DFT results

Q: What does HSE06 give for nitrogen vacancy (V_N) in the vicinity of the Al2O3/Al0.25Ga0.75N(0001) interface (6.1 Å into the Al0.25Ga0.75N from interface 2, the N face, (000-1), of Al0.25Ga0.75N against Al2O3, at a site bonded to 4 Ga) (remark: one site in one model; a metastable level; this method missed its lab check)?
A: The vertical trap level above EV of Al0.25Ga0.75N, charge state 0 → -1 is 4.14 eV, the energy gained by relaxing the defect in charge state -1 from the geometry of charge state 0 is 0.79 eV, the vertical trap level above EV of Al0.25Ga0.75N, charge state -1 → 0 is 2.53 eV, the energy gained by relaxing the defect in charge state 0 from the geometry of charge state -1 is 0.82 eV and the configuration coordinate displacement ΔQ for the 0/-1 transition is 2.9 amu^½ Å.

Task: estimate the HSE06 result for V_N near the interfaces of Si3N4 on polar-terminated Al0.25Ga0.75N (1.4 Å into the Al0.25Ga0.75N from interface 1, the metal face, (0001), of Al0.25Ga0.75N against Si3N4, at a site bonded to 4 Ga) (remark: one site in one model; this method missed its lab check).
Answer: vertical trap level above EV of Al0.25Ga0.75N, charge state +1 → 0 3.89 eV, energy gained by relaxing the defect in charge state 0 from the geometry of charge state +1 0.63 eV, vertical trap level above EV of Al0.25Ga0.75N, charge state 0 → +1 2.52 eV, energy gained by relaxing the defect in charge state +1 from the geometry of charge state 0 0.74 eV and configuration coordinate displacement ΔQ for the +1/0 transition 2.6 amu^½ Å